Calculated properties

Task: estimate the DFT (r2SCAN) result for the (Ga_i + C_O) complex in monoclinic Ga2O3 (charge state +1, Ga site with 4 O neighbours at 1.84–1.87 Å and O site with 3 Ga neighbours at 1.84–1.94 Å) (remark: such values missed their lab check, which had only other elements).
Answer: Ga 2p EB(defective) − EB(pristine) in the initial-state picture for an atom 1.3 Å from the defect centre 0.21 eV, Ga 2p EB(defective) − EB(pristine) in the initial-state picture for an atom 1.4 Å from the defect centre 0.58 eV, initial-state EB(defective) − EB(pristine) for Ga 2p, averaged over 2 atoms 2.7 Å from the defect center -0.12 eV, Ga 2p EB(defective) − EB(pristine) in the initial-state picture for an atom 3.6 Å from the defect centre 0.51 eV, Ga 2p EB(defective) − EB(pristine) in the initial-state picture for an atom 3.8 Å from the defect centre 1.13 eV and Ga 2p EB(defective) − EB(pristine) in the initial-state picture for an atom 3.9 Å from the defect centre 0.33 eV